Calculations on a vacancy on the Cd sublattice in MgCdTe2 (magnesium cadmium telluride) (space group P-4m2) with HSE (remark: further charges may be stable) yield a (2+/0) thermodynamic transition level above the valence band edge of 0.51 eV, a (2+/0) thermodynamic transition level below the conduction band edge of 1.85 eV, a (0/-) thermodynamic transition level above the valence band edge of 0.87 eV, a (0/-) thermodynamic transition level below the conduction band edge of 1.49 eV, a (-/2-) thermodynamic transition level above the valence band edge of 0.88 eV and a (-/2-) thermodynamic transition level below the conduction band edge of 1.48 eV.